{"compound": "aqueous [Zn(C2H7NO)2(H2O)2]²⁺", "system": "octahedral, singlet, ligand bound by 2 alcohol OH and 2 amine N, protonated at coordinated alcohol O ×2; ligand, in any protonation state: ethanolamine", "method": "B3LYP-D4/C-PCM with no outer waters", "shortest bond length from Zn to the ligand's amine N [Å]": 2.100, "longest bond length from Zn to the ligand's amine N [Å]": 2.113, "shortest bond length from Zn to the ligand's alcohol OH [Å]": 2.205, "longest bond length from Zn to the ligand's alcohol OH [Å]": 2.233, "shortest bond length from Zn to water [Å]": 2.154, "longest bond length from Zn to water [Å]": 2.171}